crystal & space group & functional & result \\
\hline
tetragonal SnMg$_{30}$CaO$_{32}$ & P4/mmm & DFT (r2SCAN) & mean Bader charge (Ca) 1.47 e; mean Bader charge (Mg) 1.74 e; mean Bader charge (Sn) 1.36 e; mean Bader charge (O) -1.72 e \\
orthorhombic BiGaIn$_4$ & Immm & DFT (r2SCAN) & mean Bader charge (In) 0.13 e; mean Bader charge (Ga) -0.18 e; mean Bader charge (Bi) -0.34 e \\